Simulation summary

Formula; Theory; Remark; Calculated Tauc band gap [eV]; Refractive index at 633 nm
non-crystalline AlBSiOx (Al:B:Si = 55:25:20); r2SCAN with HSE06's shift; a learned potential made the glass; 6.399; 1.572
non-crystalline AlTiLaOx (Al:Ti:La = 61:29:10); r2SCAN with HSE06's shift; a learned potential made the glass; 4.379; 1.960